Computed values

monoclinic Hf₂NiGe(101̄) surface in #11 by DFT-r2SCAN => r2SCAN-calculated energy of nondissociative adsorption of CH₄ -0.21 eV
Hf6Os7Al16 in Fm-3m, (111) surface by DFT-r2SCAN => r2SCAN-calculated energy of nondissociative adsorption of CH₄ -0.22 eV
tetragonal TiRh₈(301) surface in #139 by DFT-r2SCAN => r2SCAN-calculated energy of nondissociative adsorption of CH₄ -0.13 eV
tetragonal SrCu₄In₂(310) surface in #140 by DFT-r2SCAN => r2SCAN-calculated energy of nondissociative adsorption of CH₄ -0.19 eV